Q: What does PBEsol on HSE06 geometries give for a complex of substitutional vanadium on the Si site and the F interstitial in 4H-silicon carbide (4H polytype, charge -1, spin 1/2, on the hexagonal site of Si, about Cs symmetry, nucleus: Si with 1 F at 1.88 Å and 4 C at 1.91 to 1.94 Å, 3.08 Å from the atom with the most spin, mean of 2 alike) (remark: a mean over unlike nuclei or directions)?
A: The spin-up minus spin-down electron count in the atom's Voronoi cell is 0.011 electrons.

Task: estimate the HSE06 result for the Au-Cr pair (Au_Si–Cr_i) in diamond cubic silicon (charge -1, spin 2, about Cs symmetry, nucleus: Si with 4 Si at 2.31 to 2.36 Å, 4.8 Å from the atom with the most spin, mean of 2 alike) (remark: sensitive to the k-mesh).
Answer: spin-up minus spin-down electron count in the atom's Voronoi cell 0.008 electrons, local s-channel spin population (PAW-sphere projection) 0.003 electrons, p-projected spin magnetization within the atom's PAW sphere -0.003 electrons and d-orbital spin population in the atom's PAW sphere 0.002 electrons